{"compound": "MgCr6P4", "space_group": "P-6m2", "system": "neutral P vacancy (6-fold site), 33-atom cell", "method": "PBEsol", "remark": "doubtful", "average nearest-neighbor outward relaxation at the defect site [Å]": 0.007, "maximum host-atom displacement [Å]": 0.138}
{"compound": "Sr2CdO3(10-10) surface", "space_group": "P-3m1", "system": "9.2 Å thick film", "method": "r2SCAN+rVV10", "ionization energy [eV]": 4.08}
{"compound": "La3Ag3Zn8", "space_group": "C2/m", "system": "neutral Zn on the La site (Zn_La) (site 1 of 2), 28-atom simulation cell, with respect to the elemental phases", "method": "HSE06", "remark": "doubtful: it includes the strain energy of another functional's geometry", "defect formation energy [eV]": 1.90}
{"compound": "La2In(010) surface", "space_group": "Pnma", "system": "8.3 Å thick film", "method": "PBEsol", "vacuum work function [eV]": 3.29}